Simulation summary

Sn2SiGe3 [Cm], (010) surface, 8.4 Å film, hydrogen-capped by DFT-PBE => valence band maximum below the vacuum level 4.25 eV